First-principles data

At the WC level, a Pt-on-Ti substitution (site 1 of 2) in trigonal Ti2Si2MoC5 (P3m1) (1 of 8 replaced) (remark: doubtful: it includes the strain energy of another functional's geometry) shows a substitution energy of 2.13 eV.